P₄Se₃Y₈ in No. 12 by DFT-r2SCAN (remark: metallic, and in good metals electrons carry most of the heat) -> K/G 1.54, longitudinal wave velocity 5.55 km s⁻¹, transverse elastic wave velocity v_t 3.27 km s⁻¹, average acoustic velocity 3.63 km s⁻¹, Debye temperature 372 K, κ_L,min 0.80 W/m-K